Computed values

compound; symmetry; system; theory; result
LuTeH; P-6m2; (11-20) surface, 9.6 Å film; PBEsol; surface formation energy 0.94 J m⁻²
monoclinic In2Cu9Mg; C2/m, no. 12; neutral boron in an interstitial position, supercell size: 36 atoms; WC; DOS near EF (about ±0.4 eV) 0.339 states/eV per atom
tetragonal Ga2FeRu3; P4/mmm, no. 123; -; r2SCAN; "lattice parameter along the a axis 2.983 angstrom; lattice parameter c 8.951 angstrom"
cubic Ru4Ca3Ge4; I-43m, no. 217; silicon atom occupying a germanium lattice site, 1 out of 12; HSE06; DOS near EF (about ±0.4 eV) 0.356 states/eV per atom
MgF2; -; (110)-oriented film, around 10 angstroms thick, outermost fluorine swapped out for bromine; HSE06; theoretical min. direct gap 2.368 eV
rhombohedral RhOsSrBaO6; R3, no. 146; -; WC; theoretical bandgap energy 0.00 eV
triclinic BiSrAsO5; P-1, no. 2; chlorine atom occupying an oxygen lattice site (site 5 of 5), 1 out of 30; PBEsol; "net magnetic moment of the simulation cell (spin only) 1 μ_B; maximum atom-resolved spin moment 0.157 μ_B"
MoTe2; -; sheet; r2SCAN; ionization potential 5.05 eV